Computed values

Compound; Space group; System; Functional; Remark; Result
Al2O3 on In0.5Ga0.5As(001) (As-term.); -; "As atom (bonded to 1 Ga at 2.45 Å, 1 Al at 2.58 Å and 1 In at 2.67 Å; 1.7 Å from the defect's centre; 0.8 Å into the In0.5Ga0.5As from the interface) at an As dangling bond (backed by one Al, one Ga and one In) with added F (charge -2; 0.1 Å into the In0.5Ga0.5As from the interface) in a stack"; HSE06 ΔSCF; "atoms' shifts narrowly missed their lab check; one small model of the interface; the alloy is an ordered stand-in; the passivant doesn't stay bonded at the defect; the defect has rebonded away from its first site"; core-level As 3d binding-energy shift (relative to the mean line inside the In0.5Ga0.5As without the defect) -0.84 eV
Ru; P6_3/mmc; Si_Ru + O_i defect complex, supercell with 96 lattice sites; RPBE on rescaled r²SCAN geometries; not checked against measurements; binding energy (of the most stable configuration found, positive if they attract) 1.253 eV